First-principles data

Compound  Case  Functional  Remark  Result
a-InGaZnO4 (cooling rate 270 K/ps)  O atom (bonded to 1 In, 1 Ga and 1 Zn; 2.52 Å from the defect) at interstitial H (charge +1; as a hydroxyl; nearest metals Zn at 2.2 Å, Ga at 2.4 Å, Zn at 2.6 Å, Zn at 2.7 Å and In at 2.7 Å)  HSE06 on r2SCAN geometries  such values missed their lab check; a learned potential made the glass  quadrupole coupling C_Q of ¹⁷O 6.92 MHz
amorphous In-Zn oxide (In:Zn = 1:1)  O atom (bonded to 4 In; 3.66 Å from the defect) at interstitial H (charge -1; as a hydroxyl; nearest metals Zn at 2.0 Å, In at 2.4 Å, In at 2.7 Å, In at 2.7 Å and In at 3.0 Å)  LAK on r2SCAN geometries  such values missed their lab check; a learned potential made the glass; metals trap two of the electrons, and in HSE06 such forms are almost never as stable as charge +1  quadrupole coupling C_Q of ¹⁷O 2.25 MHz
amorphous In-Ga-Zn-O (In:Ga:Zn = 2:1:1)  O atom (bonded to 1 In, 1 Ga and 1 Zn; 3.94 Å from the defect) at an O vacancy holding one H (charge +1; as H on metal; the missing O was bonded to 2 In, 1 Ga and 1 Zn; nearest metals In at 2.1 Å, Zn at 2.2 Å, In at 2.2 Å, Ga at 2.5 Å and Zn at 3.0 Å)  r²SCAN  such values missed their lab check; a learned potential made the glass  quadrupole coupling C_Q of ¹⁷O 3.37 MHz; field-gradient asymmetry η 0.51
amorphous In-Ga-Zn-O (In:Ga:Zn = 2:1:3)  O atom (bonded to 1 In, 1 Ga and 2 Zn; 3.83 Å from the defect) at an O vacancy holding one H (charge -1; as H on metal; the missing O was bonded to 2 In, 1 Ga and 1 Zn; nearest metals In at 2.1 Å, Zn at 2.1 Å, Ga at 2.1 Å, In at 2.2 Å and Zn at 3.3 Å)  r²SCAN  such values missed their lab check; a learned potential made the glass; metals trap two of the electrons, and in HSE06 such forms are almost never as stable as charge +1; includes a lasting rearrangement of the glass  quadrupole coupling C_Q of ¹⁷O 3.43 MHz; field-gradient asymmetry η 0.39
amorphous In-Ga-Zn-O (In:Ga:Zn = 10:1:1)  O atom (bonded to 4 In at 2.15 to 2.29 Å), undefected host, quenched structure no. 1  LAK on r2SCAN geometries  such values missed their lab check; a learned potential made the glass  quadrupole coupling C_Q of ¹⁷O 1.14 MHz
amorphous In-Ga-Zn-O (In:Ga:Zn = 1:3:2)  O atom (bonded to 1 Ga and 2 Zn; 3.90 Å from the defect) at an O vacancy holding one H (charge -1; as H on metal; the missing O was bonded to 1 In and 3 Ga; nearest metals Ga at 1.8 Å, Ga at 2.2 Å, In at 2.2 Å, Ga at 2.4 Å and Ga at 3.0 Å)  HSE06 on r2SCAN geometries  such values missed their lab check; a learned potential made the glass; metals trap two of the electrons, and in HSE06 such forms are almost never as stable as charge +1; includes a lasting rearrangement of the glass  quadrupole coupling C_Q of ¹⁷O 5.79 MHz
amorphous indium-zinc oxide (5:1 In:Zn)  O atom (bonded to 3 In and 1 Zn at 1.95 to 2.43 Å), undefected host, quenched structure no. 1  r²SCAN  such values missed their lab check; a learned potential made the glass  quadrupole coupling C_Q of ¹⁷O 3.79 MHz; field-gradient asymmetry η 0.46
amorphous In-Ga-Zn-O (In:Ga:Zn = 5:1:3)  O atom (bonded to 3 In and 1 Ga; 3.95 Å from the defect) at interstitial H (charge -1; as a hydroxyl; nearest metals Ga at 2.4 Å, Ga at 2.6 Å, Zn at 2.6 Å, In at 2.7 Å and In at 2.8 Å)  HSE06 on r2SCAN geometries  such values missed their lab check; a learned potential made the glass; it may ionize in a larger cell; metals trap two of the electrons, and in HSE06 such forms are almost never as stable as charge +1; includes a lasting rearrangement of the glass  quadrupole coupling C_Q of ¹⁷O 2.31 MHz